SnNiLa (Pnma, no. 62), dilute Cu solute by DFT-r2SCAN (remark: it replaces Ni; with a chemical potential of -0.09 eV for the replaced atom) → heat of solution from its element 0.00 eV
CoB (Pnma, no. 62), dilute Si solute by DFT-r2SCAN (remark: it replaces B; with a chemical potential of -0.57 eV for the replaced atom) → heat of solution from its element 0.82 eV
IrBaP (P2₁3, no. 198), dilute Cu solute by DFT-r2SCAN (remark: it replaces Ir; with a chemical potential of -0.79 eV for the replaced atom) → heat of solution from its element -0.04 eV
Ti₃O (P3̄1c, no. 163), dilute Cu solute by DFT-r2SCAN (remark: it replaces Ti; with a chemical potential of -0.14 eV for the replaced atom) → heat of solution from its element 1.48 eV
Fe₂Zr₄N (Fd3̄m, no. 227), dilute O substituting for N by DFT-r2SCAN (remark: with a chemical potential of -4.13 eV for the replaced atom) → heat of solution from its element -6.15 eV
Ga₂CoZr₆ (P6̄2m, no. 189), dilute Si solute by DFT-r2SCAN (remark: it replaces Ga; with a chemical potential of -1.59 eV for the replaced atom) → heat of solution from its element -2.19 eV
Ti₄BN₂ (Cmcm, no. 63), dilute Al solute by DFT-r2SCAN (remark: it replaces B; with a chemical potential of -1.49 eV for the replaced atom) → heat of solution from its element 0.50 eV
tau-phase Co₂₁U₂B₆, dilute O substituting for B by DFT-r2SCAN (remark: with a chemical potential of -0.57 eV for the replaced atom) → heat of solution from its element 0.51 eV
MoP (P6̄m2, no. 187), dilute Y solute by DFT-r2SCAN (remark: it replaces Mo; with a chemical potential of -1.16 eV for the replaced atom) → heat of solution from its element -0.67 eV
Ta₂Ge (Pnma, no. 62), dilute Ga solute by DFT-r2SCAN (remark: it replaces Ge; with a chemical potential of -0.87 eV for the replaced atom) → heat of solution from its element -0.71 eV
Zr₅Si₄ (P4₁2₁2, no. 92), dilute La solute by DFT-r2SCAN (remark: it replaces Zr; with a chemical potential of -0.72 eV for the replaced atom) → heat of solution from its element 0.27 eV
Nb₅Ba₂O₉ (P4/mmm, no. 123), dilute Cu solute by DFT-r2SCAN (remark: it replaces Nb; with a chemical potential of -0.64 eV for the replaced atom) → heat of solution from its element 2.06 eV
L12-ordered Pt₃Ni, dilute Y solute by DFT-r2SCAN (remark: it replaces Ni; with a chemical potential of -0.31 eV for the replaced atom) → heat of solution from its element -3.20 eV
AlFeCo₂ (Fm3̄m, no. 225), dilute Ta solute by DFT-r2SCAN (remark: it replaces Fe; with a chemical potential of -0.5 eV for the replaced atom) → heat of solution from its element -0.52 eV
hexagonal TaSi₂, dilute Sb solute by DFT-r2SCAN (remark: it replaces Si; with a chemical potential of -0.22 eV for the replaced atom) → heat of solution from its element 1.71 eV
Ir₂La₅ (C2/c, no. 15), dilute Ga solute by DFT-r2SCAN (remark: it replaces Ir; with a chemical potential of -2.08 eV for the replaced atom) → heat of solution from its element -1.20 eV